Calculated properties

| crystal | symmetry | case | method | remark | result |
|---|---|---|---|---|---|
| Ge2STe | Pmc21 | - | r2SCAN+rVV10 | - | lattice parameter along the a axis 3.876 angstrom; b-axis length 4.616 angstrom; cell parameter along the c axis 11.09 angstrom |
| BeMg2SeS2 | Cm | - | HSE06 | - | average bond length from S to its 4 closest atoms 2.347 angstrom |
| Au3Sn4 | - | (100) film, about 8 Å thick (on the ordered crystal's own axes), with Bi for the outermost Sn | MVS | - | DOS within ~0.2 eV of EF 0.461 states/eV per atom |
| Zr5P2Se4 | C2/m | neutral P on the Zr site (site 3 of 3), supercell size: 33 atoms, reference: pure elements | PET-OMat-S (machine-learned potential) | doubtful: it includes the strain energy of another functional's geometry | formation energy 3.74 eV |